Calculated properties

RPA@r2SCAN gives Sn2STe (Amm2) a formation enthalpy of -0.34 eV per atom.
rVV10 predicts that monoclinic SnNbPt₂Se₈ (P2/m) has a formation enthalpy of -0.38 eV per atom.
DFT-r2SCAN predicts that rhombohedral Al₄Si₃GeO₁₄ (R-3m) has a formation enthalpy of -2.75 eV per atom.
DFT-PBEsol gives cubic Ni₂AgS₄ (Fd-3m) a formation enthalpy of -0.30 eV per atom.
RPA@r2SCAN predicts that cubic LaC₂ (Fm-3m) has a formation enthalpy of 1.77 eV per atom. In experiments on LaC2 (I4/mmm), the formation enthalpy is -17 kcal/mol (298 K).
DFT-HSE06 predicts that Nb2WCo4Pt (Pmmm) (remark: doubtful: it includes the strain energy of another functional's geometry) has a formation enthalpy of 0.18 eV per atom.
mBEEF gives monoclinic Rb₄OsO₄ (C2/m) (remark: doubtful: it includes the strain energy of another functional's geometry) a formation enthalpy of -1.36 eV per atom.
AM05 predicts that rhombohedral Y₃Sc₃Al₂N₈ (R3m) (remark: doubtful: it includes the strain energy of another functional's geometry) has a formation enthalpy of -1.57 eV per atom.
PET-OMAD-S (machine-learned potential) gives monoclinic GaAlBSb₃ (Cm) a formation enthalpy of 0.12 eV per atom.
DFT (LDA) gives rhombohedral HfSeBr₂ (R3m) (remark: doubtful: it relaxed to a cell whose proportions differ from the given one's by over 8%) a formation enthalpy of -1.01 eV per atom.
SG4 predicts that trigonal HgGe₃C₂ (P3m1) has a formation enthalpy of 0.94 eV per atom.
DFT (LDA) gives rhombohedral Sn₅Ge₂Si₃ (R3m) a formation enthalpy of 0.11 eV per atom.
BEEF-vdW predicts that tetragonal LaBi₂O₄I (P4/mmm) has a formation enthalpy of -2.01 eV per atom.
SevenNet-l3i5 (machine-learned potential) gives orthorhombic Ti₃SiB (Cmcm) a formation enthalpy of -0.65 eV per atom.
TPSS predicts that rhombohedral Mg₂Fe₃Ga (R-3m) (remark: doubtful: it includes the strain energy of another functional's geometry) has a formation enthalpy of 0.00 eV per atom.
DFT-PBEsol gives orthorhombic W₃Nb₃Pt₂ (Pmm2) a formation enthalpy of -0.21 eV per atom.